Calculated properties

Calculations on tetragonal Ti2VSi2 (P4/mbm) (+0.5% uniaxial strain along [110]) with HISS yield a DOS within ~0.2 eV of EF of 0.315 states/eV per atom, an E_strained − E_unstrained of 0.334 meV per atom and a σ_uniaxial (tensile > 0) of 1.434 GPa. With HISS, we obtain for PdAuAgIn2 (P3m1) (on the lattice of NiAuAgIn2) a DOS within ~0.2 eV of EF of 0.303 states/eV per atom. Calculations on orthorhombic Nb3Au (Cmmm) with rev-vdW-DF2 yield a DOS within ~0.2 eV of EF of 0.724 states/eV per atom and an average vF of 4.472 10⁵ m/s. With LDA, we obtain for orthorhombic Y2NiAg (Amm2) a DOS within ~0.2 eV of EF of 0.694 states/eV per atom and an average vF of 4.092 10⁵ m/s. With LDA, we obtain for La2PtSn3 (Imm2) a DOS within ~0.2 eV of EF of 0.561 states/eV per atom. Calculations on YHf2N3 (P-3m1) (-2% uniaxial strain along [0001]) with LDA yield a DOS within ~0.2 eV of EF of 0.254 states/eV per atom. With MS2, we obtain for CaLiLuIn (F-43m) a DOS within ~0.2 eV of EF of 0.604 states/eV per atom and an average vF of 4.078 10⁵ m/s. Calculations on rhombohedral Pb2Si3Ge5 (R3m) (on the lattice of Sn2Si3Ge5) with LDA yield a DOS within ~0.2 eV of EF of 0.141 states/eV per atom. With SCAN, we obtain for FeB-type TiSi a DOS within ~0.2 eV of EF of 0.274 states/eV per atom. Calculations on tetragonal NbWGe2Si2 (P4mm) with WC yield a DOS within ~0.2 eV of EF of 0.262 states/eV per atom. Calculations on η-AuSn4 (Ccce) (+1.6% biaxial strain in the (010) plane) with PBEsol yield a DOS within ~0.2 eV of EF of 0.450 states/eV per atom, an E_strained − E_unstrained of 2.736 meV per atom and an average in-plane normal stress (+ tensile, − compressive) of 1.111 GPa. With mBEEF, we obtain for MoSi2-type Au2Al (+1% biaxial strain in the (110) plane) a DOS within ~0.2 eV of EF of 0.227 states/eV per atom, an average vF of 12.02 10⁵ m/s, an E_strained − E_unstrained of 2.050 meV per atom and an average in-plane normal stress (+ tensile, − compressive) of 1.987 GPa. In experiments on FePd3 (Pm-3m), the ordered moment is 2.72 μB (Cu3Au type, for Fe, ordered state). Calculations on L12 FePd3 (Pm-3m) with WC yield a DOS within ~0.2 eV of EF of 0.899 states/eV per atom, an average vF of 2.978 10⁵ m/s, an electron spin polarization in an energy window around EF of -47.98 % and a largest on-site spin moment of 3.313 Bohr magnetons. With HISS+SOC, we obtain for orthorhombic Y2Fe4Si3Ge (Amm2) a DOS within ~0.2 eV of EF of 0.413 states/eV per atom. With vdW-DF2, we obtain for trigonal Sn3Se4Te2 (P-3m1) a DOS within ~0.2 eV of EF of 0.413 states/eV per atom. Calculations on orthorhombic TiW (Cmmm) with rSCAN yield a DOS within ~0.2 eV of EF of 1.332 states/eV per atom and an average vF of 4.192 10⁵ m/s. Calculations on orthorhombic Hf2PtAl3 (Cmmm) with HSE06 yield a DOS within ~0.2 eV of EF of 0.396 states/eV per atom, a G_Hill of 81.89 GPa, an isotropic Young's modulus in the Voigt–Reuss–Hill (VRH) scheme of 205.1 GPa, a ν (Hill average) of 0.252, a longitudinal acoustic velocity (polycrystalline average) of 4.931 km s⁻¹ and a transverse elastic wave velocity in the polycrystal of 2.839 km s⁻¹. Calculations on SrRhSi (P4/nmm) with HSE06 yield a DOS within ~0.2 eV of EF of 0.404 states/eV per atom, a G_Hill of 34.34 GPa, an isotropic Young's modulus in the Voigt–Reuss–Hill (VRH) scheme of 80.88 GPa, an elastic stiffness constant C11 of 147.8 GPa, an elastic stiffness constant C12 of 49.05 GPa and an elastic stiffness constant C13 of 16.75 GPa. With optB88-vdW, we obtain for tetragonal La4Pd2Zn2BC (I4/mmm) (-2.4% uniaxial strain along [100]) a DOS within ~0.2 eV of EF of 0.685 states/eV per atom. With vdW-DF3-opt2, we obtain for rhombohedral BaGeF (R-3m) a DOS within ~0.2 eV of EF of 0.106 states/eV per atom. Calculations on monoclinic W5Ti3 (Pm) with HSEsol yield a DOS within ~0.2 eV of EF of 0.678 states/eV per atom. Calculations on Pt7Ni (Fm-3m) (+2% biaxial strain in the (001) plane) with HSE06 yield a DOS within ~0.2 eV of EF of 0.534 states/eV per atom, an electron spin polarization in an energy window around EF of -17.74 %, a largest on-site spin moment of 1.466 Bohr magnetons, an E_strained − E_unstrained of -47.91 meV per atom and an average in-plane normal stress (+ tensile, − compressive) of 3.794 GPa. With PBEsol+D3(BJ), we obtain for LaCuAl2Ga (I4mm) (+3% biaxial strain in the (001) plane) a DOS within ~0.2 eV of EF of 0.299 states/eV per atom, an E_strained − E_unstrained of 13.87 meV per atom and an average in-plane normal stress (+ tensile, − compressive) of 3.965 GPa. With LDA, we obtain for TiRhAg2 (I4/mmm) (at 3 GPa) a DOS within ~0.2 eV of EF of 0.408 states/eV per atom and an average vF of 4.167 10⁵ m/s. Calculations on cubic NbRu2 (Fd-3m) with SG4 yield a DOS within ~0.2 eV of EF of 1.199 states/eV per atom, a G_Hill of 113.1 GPa, an isotropic Young's modulus in the Voigt–Reuss–Hill (VRH) scheme of 299.4 GPa, an elastic stiffness constant C11 of 398.1 GPa, an elastic stiffness constant C12 of 226.0 GPa and an elastic stiffness constant C44 of 135.7 GPa. With rVV10, we obtain for orthorhombic CsCoS2 (Immm) (-3.6% uniaxial strain along [001]) a DOS within ~0.2 eV of EF of 0.820 states/eV per atom, an electron spin polarization in an energy window around EF of -38.00 % and a largest on-site spin moment of 0.611 Bohr magnetons. With HSE06, we obtain for tetragonal Ru2AgNi (P4mm) a DOS within ~0.2 eV of EF of 0.798 states/eV per atom and an average vF of 4.673 10⁵ m/s. Calculations on tetragonal CuAg2SnTe4 (I-42m) with HSE06 yield a DOS within ~0.2 eV of EF of 0.435 states/eV per atom. Calculations on GeSi4C (Cm) with r²SCAN yield a DOS within ~0.2 eV of EF of 0.048 states/eV per atom. With HSE03, we obtain for AlGa (P-6m2) a DOS within ~0.2 eV of EF of 0.380 states/eV per atom. Calculations on CoPt8 (I4/mmm) (+1.5% biaxial strain in the (001) plane) with HSE03 yield a DOS within ~0.2 eV of EF of 0.665 states/eV per atom, an electron spin polarization in an energy window around EF of -4.75 %, a largest on-site spin moment of 2.530 Bohr magnetons, an E_strained − E_unstrained of 4.642 meV per atom and an average in-plane normal stress (+ tensile, − compressive) of 3.339 GPa. Calculations on SrLaAgAl (F-43m) with PBEsol yield a DOS within ~0.2 eV of EF of 0.738 states/eV per atom, an average vF of 4.007 10⁵ m/s, a G_Hill of 20.12 GPa, an isotropic Young's modulus in the Voigt–Reuss–Hill (VRH) scheme of 52.49 GPa, an elastic stiffness constant C11 of 59.13 GPa and an elastic stiffness constant C12 of 37.53 GPa.